Crystal & System & Theory & Remark & E_seg relative to the same defect in bulk NiAl (negative = bound) [eV] \\
\hline
diffusion of the Al self-interstitial along the Σ9 (221)[1-10] symmetric tilt grain boundary in CsCl-type NiAl & - & DFT (PBEsol) & not checked against measurements; the defect's lowest form includes an antisite, and might come apart & -4.89 \\
diffusion of the Al self-interstitial along the metastable form of the coincidence interface of NiAl(110) with N-terminated wurtzite AlN(000-1) & commensurate 8:11 interface supercell, rotated 12.4°, AlN strained 3.7%/-2.7% & r2SCAN meta-GGA & this method missed its lab check; an idealized interface; the defect's lowest form includes an antisite, and might come apart; the clean interface may be only metastable & -5.69 \\